Relaxed structures from a DFT study of the Ga vacancy at the Ga core of the Lomer edge dislocation in GaP (F-43m)

They can include metastable forms and reference structures, such as a clean host or a free molecule. Learned potentials proposed many of the starting structures, and made any amorphous part.

The defect in the dipole's cell (Ga279P280, charge -2, net moment 1 μB), relaxed in r2SCAN:
559
Lattice="19.1433 -19.3605 -1.9294 19.1434 19.3605 1.9258 0 0 15.4207" pbc="T T T"
Ga 11.5 -1.27 -0.064
Ga 19.171 -17.297 -0.002
P 17.375 -15.854 -0.002
P 21.188 -15.919 -0.003
Ga 19.659 -11.761 -0.003
Ga 23.491 -11.804 -0.003
Ga 15.909 -11.668 -0.002
Ga 12.147 -11.508 -0.001
P 25.487 -10.457 -0.002
P 21.596 -10.381 -0.003
P 10.208 -10.255 -0.002
P 14.077 -10.26 -0.002
P 17.82 -10.332 -0.005
Ga 8.319 -6.406 -0.005
Ga 12.125 -6.408 0.004
Ga 15.862 -6.299 -0.006
Ga 19.585 -6.213 -0.004
Ga 23.447 -6.2 -0.003
Ga 27.38 -6.136 -0.003
Ga 31.316 -6.138 -0.003
P 10.22 -5.143 -0.016
P 6.467 -5.029 0.009
P 13.951 -5.013 -0.011
P 17.652 -4.835 -0.007
P 21.464 -4.821 -0.004
P 25.357 -4.771 -0.003
P 33.341 -4.773 -0.003
P 29.349 -4.679 -0.003
Ga 9.079 -1.129 0.042
Ga 5.345 -0.78 0.006
Ga 15.086 -0.799 -0.015
Ga 1.474 -0.708 0.001
Ga 18.938 -0.711 -0.005
Ga 22.83 -0.666 -0.003
Ga 35.868 -0.666 -0.003
Ga 26.774 -0.58 -0.003
Ga 31.925 -0.581 -0.003
P 18.79 -18.645 1.926
Ga 17.593 -14.497 1.926
Ga 21.398 -14.55 1.925
P 23.406 -13.201 1.925
P 19.55 -13.129 1.925
P 15.838 -12.993 1.926
Ga 10.211 -8.965 1.927
Ga 14.07 -8.966 1.926
Ga 17.823 -8.993 1.924
Ga 21.599 -8.99 1.925
Ga 25.479 -9.025 1.924
P 8.279 -7.7 1.924
P 12.142 -7.706 1.927
P 15.948 -7.623 1.921
P 19.689 -7.587 1.924
P 23.53 -7.607 1.924
P 27.413 -7.573 1.925
Ga 10.224 -3.88 1.922
Ga 6.593 -3.705 1.929
Ga 13.843 -3.726 1.927
Ga 17.462 -3.483 1.924
Ga 21.283 -3.446 1.925
Ga 25.228 -3.369 1.925
Ga 33.469 -3.371 1.924
Ga 29.348 -3.239 1.925
P 8.467 -2.421 1.923
P 11.977 -2.43 1.931
P 4.928 -2.123 1.928
P 15.499 -2.132 1.922
P 19.283 -2.063 1.924
P 23.146 -2.032 1.925
P 35.555 -2.032 1.924
P 27.156 -1.927 1.925
P 31.544 -1.927 1.925
Ga 7.875 1.842 1.932
Ga 12.577 1.807 1.91
Ga 3.893 2.018 1.929
Ga 16.532 2.005 1.922
Ga 20.39 2.059 1.925
Ga 24.163 2.122 1.925
Ga 34.541 2.125 1.924
Ga 27.701 2.564 1.926
Ga 31.003 2.564 1.924
P 10.207 2.982 1.925
P 5.995 3.332 1.927
P 14.43 3.327 1.925
P 18.374 3.439 1.926
P 22.186 3.503 1.925
P 25.758 3.767 1.925
P 32.945 3.768 1.924
P 29.352 4.113 1.925
Ga 8.264 7.417 1.928
Ga 12.145 7.404 1.924
Ga 16.067 7.548 1.925
Ga 19.898 7.592 1.924
Ga 23.651 7.689 1.925
Ga 27.415 7.85 1.924
P 10.207 8.876 1.927
P 14.067 8.895 1.926
P 17.963 8.976 1.926
P 21.738 9.025 1.925
P 25.483 9.098 1.925
Ga 23.69 13.05 1.927
Ga 19.966 13.142 1.926
Ga 16.103 13.153 1.926
P 18.089 14.535 1.926
P 21.905 14.522 1.927
Ga 19.171 -17.297 3.853
P 17.376 -15.854 3.854
P 21.188 -15.918 3.853
Ga 19.661 -11.763 3.853
Ga 23.492 -11.804 3.853
Ga 15.91 -11.668 3.854
Ga 12.147 -11.509 3.854
P 25.487 -10.457 3.851
P 21.596 -10.381 3.853
P 10.207 -10.258 3.854
P 14.078 -10.261 3.854
P 17.821 -10.333 3.854
Ga 8.306 -6.412 3.854
Ga 12.124 -6.414 3.854
Ga 15.876 -6.314 3.854
Ga 19.593 -6.218 3.853
Ga 23.451 -6.201 3.853
Ga 27.382 -6.137 3.853
Ga 31.317 -6.139 3.852
P 10.213 -5.157 3.854
P 6.469 -5.019 3.854
P 13.963 -5.032 3.854
P 17.66 -4.841 3.853
P 21.469 -4.823 3.853
P 25.359 -4.771 3.853
P 33.342 -4.773 3.852
P 29.35 -4.679 3.852
Ga 9.015 -1.188 3.854
Ga 11.438 -1.197 3.854
Ga 5.338 -0.781 3.855
Ga 15.096 -0.802 3.854
Ga 1.473 -0.708 3.855
Ga 18.945 -0.714 3.853
Ga 22.834 -0.667 3.853
Ga 35.867 -0.666 3.852
Ga 26.776 -0.581 3.852
Ga 31.925 -0.581 3.852
P 7.438 0.517 3.855
P 12.999 0.513 3.854
P 3.526 0.669 3.855
P 16.896 0.664 3.853
P 20.771 0.713 3.853
P 24.652 0.795 3.853
P 34.053 0.798 3.852
P 28.233 1.287 3.853
P 30.471 1.288 3.852
Ga 10.207 4.442 3.854
Ga 6.154 4.718 3.855
Ga 14.267 4.705 3.854
Ga 18.162 4.804 3.854
Ga 21.968 4.859 3.853
Ga 25.659 5.088 3.853
Ga 33.044 5.09 3.852
Ga 29.352 5.359 3.852
P 8.248 5.971 3.854
P 12.168 5.962 3.854
P 16.153 6.156 3.854
P 20.01 6.228 3.853
P 23.722 6.366 3.853
P 27.419 6.568 3.852
P 31.284 6.569 3.852
Ga 10.206 10.321 3.854
Ga 14.073 10.325 3.854
Ga 17.959 10.365 3.854
Ga 21.736 10.365 3.853
Ga 25.498 10.395 3.852
P 16.025 11.747 3.854
P 23.615 11.736 3.855
P 12.144 11.785 3.854
P 19.87 11.773 3.854
Ga 18.271 15.912 3.854
Ga 22.1 15.884 3.854
P 20.277 17.299 3.853
P 18.791 -18.645 5.781
Ga 17.593 -14.497 5.781
Ga 21.397 -14.549 5.781
P 23.406 -13.202 5.781
P 19.55 -13.129 5.782
P 15.838 -12.993 5.782
Ga 10.211 -8.965 5.782
Ga 14.07 -8.966 5.782
Ga 17.823 -8.993 5.783
Ga 21.598 -8.99 5.781
Ga 25.479 -9.026 5.78
P 8.279 -7.699 5.785
P 12.142 -7.706 5.781
P 15.948 -7.623 5.786
P 19.689 -7.587 5.783
P 23.53 -7.607 5.781
P 27.413 -7.574 5.78
Ga 10.224 -3.88 5.787
Ga 6.593 -3.705 5.779
Ga 13.843 -3.726 5.782
Ga 17.462 -3.483 5.782
Ga 21.283 -3.446 5.781
Ga 25.228 -3.369 5.781
Ga 33.469 -3.371 5.78
Ga 29.348 -3.239 5.78
P 8.467 -2.421 5.785
P 11.977 -2.43 5.779
P 4.928 -2.123 5.782
P 15.499 -2.132 5.785
P 19.283 -2.063 5.782
P 23.146 -2.032 5.781
P 35.555 -2.032 5.779
P 27.156 -1.927 5.78
P 31.544 -1.927 5.78
Ga 7.875 1.842 5.777
Ga 12.577 1.808 5.798
Ga 3.893 2.019 5.782
Ga 16.532 2.005 5.785
Ga 20.39 2.058 5.782
Ga 24.164 2.123 5.781
Ga 34.541 2.125 5.78
Ga 27.701 2.564 5.781
Ga 31.003 2.565 5.779
P 10.207 2.982 5.784
P 5.994 3.332 5.782
P 14.43 3.327 5.783
P 18.374 3.439 5.782
P 22.186 3.503 5.781
P 25.758 3.767 5.781
P 32.946 3.768 5.78
P 29.352 4.113 5.78
Ga 8.264 7.417 5.781
Ga 12.145 7.404 5.784
Ga 16.067 7.549 5.783
Ga 19.898 7.592 5.782
Ga 23.652 7.691 5.781
Ga 27.414 7.849 5.78
P 10.207 8.876 5.782
P 14.067 8.895 5.782
P 17.963 8.976 5.781
P 21.738 9.025 5.781
P 25.484 9.101 5.781
Ga 19.968 13.144 5.781
Ga 23.695 13.057 5.78
Ga 16.103 13.153 5.782
P 18.089 14.535 5.781
P 21.906 14.524 5.781
Ga 19.172 -17.297 7.708
P 17.376 -15.854 7.709
P 21.19 -15.919 7.708
Ga 19.659 -11.761 7.71
Ga 23.491 -11.804 7.708
Ga 15.909 -11.667 7.709
Ga 12.147 -11.508 7.71
P 25.486 -10.456 7.707
P 21.595 -10.381 7.709
P 10.208 -10.255 7.711
P 14.077 -10.26 7.71
P 17.82 -10.332 7.712
Ga 8.319 -6.405 7.715
Ga 12.125 -6.408 7.705
Ga 15.862 -6.299 7.713
Ga 19.585 -6.212 7.71
Ga 23.448 -6.2 7.709
Ga 27.38 -6.136 7.708
Ga 31.316 -6.139 7.708
P 10.22 -5.143 7.725
P 6.468 -5.029 7.7
P 13.951 -5.014 7.719
P 17.652 -4.835 7.714
P 21.465 -4.822 7.71
P 25.357 -4.771 7.709
P 33.341 -4.773 7.707
P 29.349 -4.679 7.708
Ga 9.078 -1.129 7.666
Ga 5.345 -0.78 7.704
Ga 15.086 -0.799 7.723
Ga 1.474 -0.708 7.709
Ga 18.938 -0.711 7.712
Ga 22.83 -0.666 7.709
Ga 35.868 -0.666 7.707
Ga 26.774 -0.58 7.708
Ga 31.925 -0.581 7.708
P 7.443 0.52 7.706
P 12.999 0.507 7.722
P 3.53 0.668 7.71
P 16.893 0.664 7.711
P 20.768 0.712 7.71
P 24.65 0.795 7.709
P 34.053 0.798 7.707
P 28.233 1.287 7.709
P 30.471 1.288 7.707
Ga 10.198 4.446 7.716
Ga 6.155 4.717 7.71
Ga 14.263 4.697 7.719
Ga 18.158 4.8 7.713
Ga 21.966 4.858 7.71
Ga 25.659 5.088 7.709
Ga 33.044 5.09 7.708
Ga 29.352 5.359 7.708
P 8.244 5.976 7.707
P 12.165 5.96 7.71
P 16.15 6.154 7.71
P 20.007 6.225 7.71
P 23.721 6.365 7.708
P 27.419 6.567 7.709
P 31.284 6.569 7.708
Ga 10.206 10.32 7.71
Ga 14.073 10.325 7.71
Ga 17.958 10.365 7.709
Ga 21.737 10.366 7.708
Ga 25.498 10.395 7.709
P 16.025 11.747 7.709
P 23.616 11.736 7.706
P 12.144 11.785 7.71
P 19.87 11.773 7.708
Ga 18.271 15.913 7.709
Ga 22.1 15.884 7.708
P 20.277 17.299 7.709
Ga 11.5 -1.27 7.773
P 8.492 -2.476 9.549
P 18.793 -18.644 9.636
Ga 17.592 -14.497 9.637
Ga 21.398 -14.549 9.636
P 23.405 -13.202 9.636
P 19.55 -13.13 9.637
P 15.837 -12.993 9.637
Ga 10.215 -8.961 9.638
Ga 14.068 -8.961 9.636
Ga 17.816 -8.985 9.639
Ga 21.595 -8.988 9.637
Ga 25.478 -9.025 9.635
P 8.277 -7.703 9.637
P 12.143 -7.698 9.637
P 15.941 -7.614 9.643
P 19.686 -7.584 9.638
P 23.528 -7.606 9.636
P 27.412 -7.573 9.635
Ga 6.576 -3.734 9.63
Ga 13.738 -3.655 9.621
Ga 17.428 -3.466 9.639
Ga 21.27 -3.441 9.637
Ga 25.223 -3.368 9.636
Ga 33.469 -3.371 9.635
Ga 29.347 -3.239 9.635
P 4.933 -2.128 9.631
P 19.265 -2.062 9.64
P 23.138 -2.031 9.637
P 35.557 -2.032 9.634
P 27.152 -1.927 9.636
P 31.544 -1.927 9.635
Ga 7.914 1.869 9.603
Ga 3.9 2.022 9.631
Ga 16.517 2.002 9.649
Ga 20.383 2.058 9.639
Ga 24.16 2.122 9.636
Ga 34.542 2.125 9.635
Ga 27.7 2.564 9.636
Ga 31.002 2.564 9.635
P 10.199 2.989 9.634
P 6.003 3.328 9.639
P 14.423 3.316 9.639
P 18.367 3.431 9.64
P 22.182 3.5 9.637
P 25.757 3.766 9.636
P 32.945 3.768 9.635
P 29.351 4.113 9.635
Ga 8.262 7.419 9.636
Ga 12.143 7.401 9.64
Ga 16.065 7.547 9.638
Ga 19.897 7.592 9.636
Ga 23.651 7.69 9.636
Ga 27.415 7.85 9.636
P 10.207 8.876 9.637
P 14.066 8.893 9.638
P 17.962 8.975 9.636
P 21.738 9.025 9.636
P 25.483 9.099 9.635
Ga 19.966 13.142 9.636
Ga 23.69 13.05 9.635
Ga 16.103 13.153 9.637
P 18.089 14.535 9.636
P 21.905 14.522 9.634
Ga 10.338 -3.848 9.663
P 15.464 -2.126 9.651
Ga 12.616 1.729 9.739
P 11.947 -2.28 9.814
Ga 19.172 -17.297 11.564
P 17.376 -15.855 11.564
P 21.19 -15.919 11.563
Ga 19.658 -11.761 11.564
Ga 23.49 -11.803 11.563
Ga 15.907 -11.666 11.564
Ga 12.148 -11.508 11.564
P 25.485 -10.456 11.564
P 21.594 -10.381 11.563
P 10.208 -10.255 11.565
P 14.076 -10.258 11.564
P 17.819 -10.331 11.564
Ga 8.314 -6.414 11.565
Ga 12.139 -6.399 11.565
Ga 15.84 -6.278 11.564
Ga 19.578 -6.208 11.564
Ga 23.445 -6.199 11.563
Ga 27.379 -6.136 11.563
Ga 31.315 -6.139 11.562
P 10.215 -5.159 11.565
P 6.468 -5.028 11.565
P 13.94 -4.977 11.564
P 17.645 -4.831 11.564
P 21.461 -4.821 11.563
P 25.355 -4.771 11.563
P 33.341 -4.773 11.562
P 29.348 -4.679 11.563
Ga 8.553 -1.438 11.565
Ga 5.304 -0.795 11.565
Ga 14.906 -0.771 11.564
Ga 1.471 -0.712 11.566
Ga 18.89 -0.706 11.564
Ga 22.815 -0.665 11.564
Ga 35.868 -0.666 11.562
Ga 26.769 -0.58 11.563
Ga 31.926 -0.581 11.563
P 12.676 0.274 11.564
P 7.463 0.564 11.565
P 16.807 0.631 11.564
P 3.527 0.679 11.566
P 20.741 0.706 11.564
P 24.64 0.793 11.563
P 34.054 0.798 11.562
P 28.23 1.286 11.564
P 30.47 1.287 11.562
Ga 10.182 4.442 11.565
Ga 6.155 4.719 11.565
Ga 14.267 4.692 11.564
Ga 18.159 4.801 11.564
Ga 21.966 4.858 11.564
Ga 25.659 5.088 11.563
Ga 33.044 5.09 11.563
Ga 29.352 5.359 11.563
P 8.24 5.981 11.565
P 12.162 5.953 11.565
P 16.149 6.154 11.564
P 20.008 6.226 11.564
P 23.721 6.365 11.563
P 27.419 6.568 11.563
P 31.283 6.569 11.563
Ga 10.205 10.32 11.565
Ga 14.072 10.324 11.565
Ga 17.957 10.364 11.564
Ga 21.736 10.365 11.564
Ga 25.496 10.393 11.563
P 16.024 11.747 11.564
P 23.615 11.735 11.563
P 12.143 11.785 11.565
P 19.869 11.772 11.564
Ga 18.272 15.911 11.564
Ga 22.098 15.879 11.562
P 20.28 17.299 11.563
P 11.947 -2.28 13.317
Ga 12.615 1.729 13.39
P 18.791 -18.645 13.491
Ga 17.592 -14.497 13.491
Ga 21.397 -14.549 13.491
P 23.406 -13.202 13.49
P 19.55 -13.13 13.49
P 15.837 -12.993 13.491
Ga 10.215 -8.961 13.491
Ga 14.068 -8.962 13.492
Ga 17.816 -8.985 13.489
Ga 21.595 -8.988 13.49
Ga 25.478 -9.025 13.491
P 8.277 -7.703 13.493
P 12.143 -7.698 13.492
P 15.941 -7.614 13.486
P 19.686 -7.584 13.49
P 23.528 -7.606 13.491
P 27.412 -7.573 13.49
Ga 10.338 -3.849 13.467
Ga 6.576 -3.734 13.5
Ga 13.738 -3.655 13.508
Ga 17.428 -3.467 13.488
Ga 21.27 -3.441 13.489
Ga 25.223 -3.368 13.49
Ga 33.469 -3.371 13.49
Ga 29.347 -3.239 13.49
P 4.933 -2.128 13.499
P 15.464 -2.126 13.477
P 19.265 -2.061 13.488
P 23.138 -2.031 13.49
P 35.557 -2.032 13.49
P 27.152 -1.927 13.49
P 31.544 -1.927 13.49
Ga 7.915 1.868 13.527
Ga 3.9 2.022 13.5
Ga 16.517 2.001 13.478
Ga 20.383 2.058 13.489
Ga 24.16 2.122 13.49
Ga 34.542 2.125 13.49
Ga 27.7 2.564 13.491
Ga 31.002 2.564 13.489
P 10.2 2.989 13.495
P 6.003 3.327 13.491
P 14.423 3.315 13.49
P 18.367 3.431 13.489
P 22.182 3.5 13.49
P 25.756 3.766 13.49
P 32.945 3.768 13.49
P 29.351 4.113 13.49
Ga 8.262 7.419 13.494
Ga 12.143 7.4 13.489
Ga 16.065 7.547 13.491
Ga 19.897 7.592 13.491
Ga 23.651 7.69 13.491
Ga 27.415 7.851 13.49
P 10.207 8.876 13.492
P 14.065 8.893 13.492
P 17.961 8.975 13.492
P 21.738 9.025 13.491
P 25.483 9.099 13.491
Ga 19.965 13.141 13.491
Ga 23.689 13.05 13.491
Ga 16.102 13.153 13.492
P 18.089 14.535 13.492
P 21.905 14.523 13.491
P 8.492 -2.477 13.58
P 7.443 0.52 15.424
P 12.999 0.507 15.406
P 3.531 0.668 15.421
P 16.893 0.664 15.416
P 20.768 0.712 15.418
P 24.65 0.795 15.418
P 34.053 0.798 15.417
P 28.232 1.287 15.419
P 30.471 1.287 15.417
Ga 10.198 4.446 15.414
Ga 6.155 4.717 15.42
Ga 14.263 4.697 15.41
Ga 18.158 4.8 15.415
Ga 21.966 4.857 15.417
Ga 25.659 5.088 15.418
Ga 33.044 5.09 15.417
Ga 29.352 5.359 15.418
P 8.244 5.976 15.422
P 12.165 5.96 15.419
P 16.15 6.154 15.419
P 20.007 6.225 15.418
P 23.721 6.365 15.418
P 27.419 6.568 15.418
P 31.283 6.569 15.418
Ga 10.205 10.32 15.419
Ga 14.072 10.324 15.419
Ga 17.957 10.364 15.419
Ga 21.736 10.365 15.418
Ga 25.496 10.393 15.419
P 16.024 11.747 15.419
P 23.615 11.735 15.419
P 12.143 11.785 15.42
P 19.869 11.772 15.419
Ga 18.272 15.911 15.419
Ga 22.098 15.879 15.421
P 20.28 17.299 15.42
